According to r²SCAN, the a-Hf$_2$Sc$_2$O$_7$/4H-SiC heterojunction (remark: a learned potential made the glass) has an insulator density of 6.48 g/cm³ and an insulator's optical permittivity of 4.06.
At the r²SCAN level, amorphous BYO3 on 4H-SiC (remark: a learned potential made the glass) shows an insulator density of 3.87 g/cm³ and an insulator's optical permittivity of 3.10.
According to r²SCAN, the a-Al$_{0.5}$P$_{0.5}$O$_{1.22}$N$_{0.52}$/GaN heterojunction (remark: a learned potential made the glass) has an insulator density of 2.44 g/cm³ and an insulator's optical permittivity of 2.58.
According to r²SCAN, amorphous Mg0.6Al0.4O1.2 on GaN (remark: a learned potential made the glass) has an insulator density of 2.82 g/cm³ and an insulator's optical permittivity of 2.71.
At the r²SCAN level, amorphous Al0.8B0.2N1 on GaN (remark: a learned potential made the glass) shows an insulator density of 2.73 g/cm³ and an insulator's optical permittivity of 4.05.
According to r²SCAN, the a-Zr$_{0.9}$Ba$_{0.1}$O$_{1.9}$/GaN heterojunction (remark: a learned potential made the glass) has an insulator density of 5.26 g/cm³ and an insulator's optical permittivity of 4.34.